First-principles data

* Ga3SbTe3(0 1 0) surface [Cm, #8]: r²SCAN+rVV10 (remark: about 0.4 eV more on a face of like energy) CBM depth below vacuum (semi-local functional) 4.32 eV, semi-local DFT ionization potential (IP) 4.64 eV
* barium hexafluoroplumbate [R-3m, #166]: DFT-r2SCAN net magnetization 0.00 μB/atom
* Ga7Al24CrN32 [Cm, #8]: DFT-r2SCAN (remark: the magnetic order is undecided) site magnetic moment (max.) 2.28 μB, volume magnetization μ0M 0.05 T, lowest energy among non-FM spin configurations, referenced to FM 0.0 meV per magnetic atom
* TaVC [P3m1, #156]: DFT-r2SCAN theoretical density 10.92 g/cm³, ΔE vs. competing phases 58 meV per atom, cohesion energy 7.32 eV atom⁻¹, density of states at the Fermi energy 0.30 per eV per atom
* Sc2GeO2 [I4/mmm, #139]: r²SCAN+rVV10 net magnetization 0.00 μB/atom
* PbTi2O6 [C2/m, #12], neutral vacancy on the Ti sublattice: r²SCAN+rVV10 vacancy-induced change in total magnetic moment 0.00 μB
* Ba3PdZn2(1 0 0) surface [Pnma, #62]: DFT-r2SCAN surface energy σ 0.44 J/m2
* BaSr2(AsO4)2 [R-3m, #166]: DFT-HSE06 calculated band-gap energy 6.10 eV
* RbScS2 [P6_3/mmc, #194]: DFT-r2SCAN formation energy per atom -2.00 eV atom⁻¹
* lead manganite [C2/c, #15]: DFT-r2SCAN theoretical density 8.79 g/cm³, ΔE vs. competing phases 85 meV per atom, cohesion energy 4.60 eV atom⁻¹
* RbNb6Se8 [P-3, #147]: r²SCAN+rVV10 modulus of rigidity (G) 55 GPa, Young's modulus 137 GPa
* AgBiCl4 [C2/c, #15], neutral vacancy on the Bi sublattice, Bi-rich conditions: DFT-r2SCAN E_f 4.76 eV
* Hf2ZrNi4Si4 [Immm, #71], C in an interstitial position: DFT-PBEsol binding energy of a single interstitial C atom -2.13 eV, change in cell volume induced by one extra carbon atom 7.9 Å³, C-induced change in net cell magnetic moment (one atom added) 0.00 μB
* La2Cu2Ag [Cmmm]: DFT (LDA) net magnetization 0.00 μB/atom
* GdCoSi(1 0 1) surface [Pnma, #62]: DFT-r2SCAN workfunction 2.70 eV
* LaY5Ag4 [P4/mmm]: DFT-r2SCAN net magnetization 0.00 μB/atom
* Fe2Co2Ga [R-3m, #166]: DFT-r2SCAN theoretical density 8.49 g/cm³, ΔE vs. competing phases 46 meV per atom, cohesion energy 4.50 eV atom⁻¹, density of states at the Fermi energy 0.50 per eV per atom
* PrAg2Al3(21-31) surface [P6/mmm, #191]: DFT-r2SCAN surface energy σ 1.22 J/m2
* fluorite-type PtGa2: r²SCAN+rVV10 net magnetization 0.00 μB/atom
* BaLaAlO4 [P2_12_12_1, #19]: r²SCAN+rVV10 formation energy per atom -3.47 eV atom⁻¹
* YNiGa(2 0 1) surface [Pnma, #62], NM calculation: DFT-r2SCAN surface energy σ 1.38 J/m2
* MgHgSeS [R3m, #160]: r²SCAN+rVV10 calculated smallest valence-to-conduction band separation at the same k-point 0.75 eV
* Cu3Sn [P6_3/mmc, #194]: r²SCAN, harmonic lowest zone-centre optical mode frequency calculated with r2SCAN (negative if imaginary) 87 cm^-1, r2SCAN maximum zone-center phonon frequency without the nonanalytic correction 221 cm^-1, lowest cell-doubling phonon frequency (r2SCAN, negative if imaginary) 44 cm^-1, r2SCAN most negative phonon frequency (0 if no imaginary modes) 0 cm^-1, maximum phonon frequency (r2SCAN) 221 cm^-1, centre of gravity of the r²SCAN vibrational density of states 133 cm^-1
* MgMnAlO4 [Imma, #74]: DFT-r2SCAN theoretical density 4.01 g/cm³, ΔE vs. competing phases 30 meV per atom, cohesion energy 5.62 eV atom⁻¹
* VFeSb [F-43m, #216]: DFT-r2SCAN theoretical density 7.56 g/cm³, ΔE vs. competing phases 66 meV per atom, cohesion energy 4.09 eV atom⁻¹, density of states at the Fermi energy 0.22 per eV per atom
* GaTaF6 [C2/c, #15], NM calculation: DFT-r2SCAN volume per atom 17.3 Å³ per atom
* Ru2BeSi(1 1 0) surface [Fm-3m, #225]: RPA, on RPBE's structures adsorption energy of CO in the random phase approximation -1.63 eV
* ZrCd7Sb16 [C2], (100) surface: DFT-r2SCAN surface energy σ 0.35 J/m2
* Ca16Ge15SbO48 [P-1, #2]: r²SCANh net magnetization 0.00 μB/atom
* Mg3NiO4 [Pm-3m, #221]: HSE06, on the structure from r²SCAN+U high-frequency dielectric constant 3.54
* Hf2AsTe2(0001) surface [R-3m, #166]: DFT-PBEsol surface energy σ 0.07 J/m2
* Ba15HfZr4Ti12O48 [P1, #1]: DFT-r2SCAN volume per atom 13.5 Å³ per atom